Compound & Symmetry & Theory & Remark & Result \\
\hline
In3PAs2 & P-3m1 & PET-OMat-S (machine-learned potential) & - & lowest optical phonon at the zone centre (negative if imaginary) 17.16 cm⁻¹ \\
wurtzite zinc telluride & - & PET-MAD-S 1.6+D3(BJ) (machine-learned potential) & - & lowest optical phonon at the zone centre (negative if imaginary) 45.16 cm⁻¹ \\
Al$_{3}$Co$_{4}$W & I4/mmm, no. 139 & EAM (force field) & - & lowest optical phonon at the zone centre (negative if imaginary) 87.63 cm⁻¹ \\
MgK$_{2}$GeS$_{4}$ & I$\bar{4}$2m, no. 121 & PBEsol & - & lowest optical phonon at the zone centre (negative if imaginary) 90.26 cm⁻¹; mean electronic relative permittivity 4.513; long-wavelength refractive index (mean over directions) 2.124; birefringence (extraordinary less ordinary index) 0.131 \\
Cs2In3I2Br3 & C2/m & SevenNet-0 (machine-learned potential) & doubtful: it relaxed to a cell whose proportions differ from the given one's by over 8% & lowest optical phonon at the zone centre (negative if imaginary) -25.48 cm⁻¹ \\
Al$_{4}$CuMnSc$_{2}$ & Amm2, no. 38 & SevenNet-l3i5 (machine-learned potential) & - & lowest optical phonon at the zone centre (negative if imaginary) 114.6 cm⁻¹ \\
Zn$_{2}$Li$_{2}$Sr$_{3}$Sb$_{4}$ & P$\bar{3}$m1, no. 164 & SOGGA & - & lowest optical phonon at the zone centre (negative if imaginary) 20.68 cm⁻¹ \\
PtAgCu6 & P4/mmm & SevenNet-0 (machine-learned potential) & - & lowest optical phonon at the zone centre (negative if imaginary) 89.83 cm⁻¹ \\
Au$_{5}$CdP & P4/mmm, no. 123 & PET-OMat-S (machine-learned potential) & - & lowest optical phonon at the zone centre (negative if imaginary) 40.85 cm⁻¹ \\
Sn$_{3}$Co$_{2}$La$_{9}$ & P$\bar{3}$m1, no. 164 & PET-OMat-S (machine-learned potential) & - & lowest optical phonon at the zone centre (negative if imaginary) 27.37 cm⁻¹ \\
MnHg$_{4}$Se$_{4}$Te & I$\bar{4}$, no. 82 & PBEsol & - & lowest optical phonon at the zone centre (negative if imaginary) 22.80 cm⁻¹ \\
FeV$_{4}$Te$_{4}$ & I4/m, no. 87 & PET-OMat-S (machine-learned potential) & - & lowest optical phonon at the zone centre (negative if imaginary) 64.98 cm⁻¹ \\
Hf4NbC5 & I4/m & SevenNet-l3i5 (machine-learned potential) & - & lowest optical phonon at the zone centre (negative if imaginary) 126.7 cm⁻¹ \\
BiIrTe & Pmn2$_{1}$, no. 31 & PBEsol & - & lowest optical phonon at the zone centre (negative if imaginary) 73.63 cm⁻¹ \\
SnZnO$_{2}$ & Pmmn, no. 59 & PBEsol & - & lowest optical phonon at the zone centre (negative if imaginary) -47.60 cm⁻¹ \\
Y4CuZn & P4/mmm & MACE-MPA-0 (machine-learned potential) & - & lowest optical phonon at the zone centre (negative if imaginary) 57.90 cm⁻¹ \\